Calculated properties

Crystal & Space group & Theory & g(E$_{F}$) [per eV per atom] \\
\hline
cubic Li$_{3}$Tl & Fm-3m & r2SCAN meta-GGA & 0.36 \\